Computed values

CsKCd2As2 (P4mm)
functional: r²SCAN+rVV10
nearest neighbours (Cd–As): 2.78 Å
nearest neighbours (K–As): 3.42 Å
nearest neighbours (Cs–As): 3.57 Å

orthorhombic NbCo2Ir (Ama2, orthorhombic)
functional: r2SCAN
nearest neighbours (Co–Ir): 2.53 Å
nearest neighbours (Co–Co): 2.56 Å
nearest neighbours (Nb–Ir): 2.61 Å

tetragonal Ba2Rh3AuSn4 (P-4m2, tetragonal)
functional: r2SCAN
nearest neighbours (Rh–Sn): 2.67 Å
nearest neighbours (Au–Sn): 2.74 Å
nearest neighbours (Ba–Rh): 3.53 Å

cubic PdGaSi (F-43m, cubic)
functional: r2SCAN
nearest neighbours (Pd–Ga): 2.53 Å
nearest neighbours (Pd–Si): 2.53 Å

tetragonal Sc5Pt4Cu (P4/mmm, tetragonal)
functional: r2SCAN
nearest neighbours (Sc–Cu): 2.82 Å
nearest neighbours (Sc–Pt): 2.83 Å

trigonal RbK2HoV2O8 (P-3m1, trigonal)
functional: r2SCAN
nearest neighbours (V–O): 1.65 Å
nearest neighbours (Ho–O): 2.23 Å
nearest neighbours (K–O): 2.60 Å
nearest neighbours (Rb–O): 3.07 Å

monoclinic PbUV2O9 (P21/c, monoclinic)
functional: r2SCAN
nearest neighbours (V–O): 1.65 Å
nearest neighbours (U–O): 1.79 Å
nearest neighbours (Pb–O): 2.40 Å

tetragonal Rh2MnIn (P4/mmm, tetragonal)
functional: r2SCAN
nearest neighbours (Rh–In): 2.71 Å
nearest neighbours (Rh–Mn): 2.71 Å

orthorhombic Ce4GaSbS9 (Aea2, orthorhombic)
functional: r2SCAN
nearest neighbours (Ga–S): 2.28 Å
nearest neighbours (Sb–S): 2.46 Å
nearest neighbours (Ce–S): 2.79 Å

Rb3U2Ge2O11 (P21/c)
functional: r²SCAN+U
nearest neighbours (Ge–O): 1.74 Å
nearest neighbours (U–O): 1.84 Å
nearest neighbours (Rb–O): 2.77 Å

Y6Au2Se (P21/c)
functional: r2SCAN
nearest neighbours (Y–Se): 2.80 Å
nearest neighbours (Y–Au): 2.94 Å

tetragonal CuHg2AlS4 (I-4, tetragonal)
functional: r2SCAN
nearest neighbours (Al–S): 2.27 Å
nearest neighbours (Cu–S): 2.30 Å
nearest neighbours (Hg–S): 2.57 Å